Within PBEsol, tetragonal ordered Hg0.5Mg0.5S (P4/mmm, #123) is found to have an electronic DOS in a window of about ±0.2 eV centered on the Fermi energy of 0.216 states/eV per atom and an average Fermi velocity of 5.864 10⁵ m/s.